Computed values

We ran r2SCAN+rVV10 on URb2Cs3S6 [C2/m] and found that its energy of formation is -1.39 eV per atom.